Computed values

When VNi3 (101) [I4/mmm] on CdSe (110) [F-43m] is calculated with r²SCAN+rVV10 (remark: this method failed a lab check: work of separation), the work of separation is 2.55 J/m².